Calculations on ordered Cs0.25K0.75Cl [R-3m, no. 166] with PBE yield a unit-cell parameter a of 4.623 Å, a cell length c of 45.62 Å, a ρ of 2.313 g/cm^3, a mean nearest-neighbour (NN) spacing of 3.249 Å, a shortest Cl–X distance (X in the first shell) of 3.218 Å and a distance from Cl to its farthest first-shell neighbor of 3.463 Å.
With PBEsol, we obtain for ordered W0.75Mo0.25O3 [I4mm, no. 107] (ε_biax = -3% in the (001) plane) a unit-cell parameter a of 7.299 Å, a cell length c of 8.171 Å, a ρ of 6.405 g/cm^3, a mean nearest-neighbour (NN) spacing of 1.799 Å, a shortest O–X distance (X in the first shell) of 1.715 Å and a distance from O to its farthest first-shell neighbor of 1.870 Å.
With PBE+U, we obtain for K2FeSi2O6 [C2221, no. 20] a unit-cell parameter a of 6.610 Å, a b of 9.996 Å and a cell length c of 10.38 Å.
Calculations on Bi2Sb2S3Te3 [Cm] (+0.75% uniaxial strain along [010]) with PBE+D3(BJ) yield a unit-cell parameter a of 19.36 Å, a b of 4.172 Å, a cell length c of 7.156 Å, a ρ of 6.595 g/cm^3, a mean nearest-neighbour (NN) spacing of 2.826 Å and a shortest Bi–X distance (X in the first shell) of 2.747 Å.